Calculated properties

Nb5VIn2 (I4/mmm)
functional: DFT (PBEsol)
softest optical mode frequency at q = 0 (negative if unstable): 87.25 cm-1